Calculated properties

Task: estimate the r²SCAN+rVV10 result for PuTe3 [Cmcm, orthorhombic].
Answer: layer exfoliation energy 22.8 meV Å⁻² and exfoliation energy excluding the vdW contribution 5.08 meV Å⁻²

Task: estimate the HSE06 result for y-Y2Si2O7.
Answer: computed smallest direct gap 7.21 eV

Task: estimate the r²SCAN+rVV10 result for CdAu2GeTe2Se2 [C2, monoclinic].
Answer: crystal density 7.45 g/cc, E_hull (compound itself excluded from the hull) 124 meV per atom and cohesion energy 3.06 eV/atom

Q: What does r²SCAN+rVV10 give for W5Se2 [I4/mmm, tetragonal]?
A: The compression modulus is 114 GPa.

Task: estimate the r2SCAN result for the (20-1) surface plane of Ti8C4O3 [C2/m, monoclinic].
Answer: surface formation energy 1.7 J m-2

Task: estimate the r2SCAN result for ferroelectric LiNbO3.
Answer: crystal density 4.64 g/cc, E_hull (compound itself excluded from the hull) -27 meV per atom and cohesion energy 6.10 eV/atom
Experimentally, it has a density of 4.64 g/cm³ (trigonal 3m, single crystal).

Q: What does the study of a defect (r²SCAN, against HSE06's band edges) give for a manganese dopant on a silicon site in Ge3Si [P-4m2, tetragonal]?
A: The ΔHf of the defect at EF = E_VBM + Eg/2 in its most favorable growth limit is 1.80 eV and the defect formation energy at mid-gap on the lowest-energy site under the most favorable growth conditions is 1.80 eV.

Q: What does r²SCAN+rVV10 give for BaPd2Al3 [P6/mmm]?
A: The compression modulus is 88 GPa.

Q: What does r2SCAN give for the (10-11) surface of Hf3Ti2Sb3 [P63/mcm]?
A: The surface formation energy is 1.3 J m-2.

Q: What does r²SCAN+rVV10 give for the (20-21) surface plane of BiInO2 [P63/mmc, hexagonal]?
A: The surface formation energy is 1.0 J m-2.

Q: What does r2SCAN give for ReSi [P4/nmm, tetragonal]?
A: The heat of formation is -0.3 eV/atom.
In the lab, ReSi (P213) shows a formation enthalpy of -52.718 kJ/mol.

Q: What does r2SCAN give for Pd4Cu5Al [P-1, triclinic]?
A: The shear modulus of elasticity is 54 GPa and the E-modulus is 147 GPa.

Task: estimate the r2SCAN result for a neutral Sr vacancy in Sr2NiRh [R3m].
Answer: net magnetic moment of the vacancy supercell relative to the pristine supercell 2.1 μB

Task: estimate the r²SCAN+rVV10 result for Mg7Tl5 [Cmmm, orthorhombic].
Answer: heat of formation 0.0 eV/atom

Task: estimate the G0W0 from r²SCAN result for Na2MgSiO4 [Pc, monoclinic].
Answer: computed Eg^dir (G0W0+SOC) 7.52 eV and computed difference between the direct and fundamental band gaps (G0W0+SOC) 0.12 eV

Task: estimate the r2SCAN result for the (0001) surface plane of Zr3Al4C6 [R-3m, rhombohedral].
Answer: work function 4.3 eV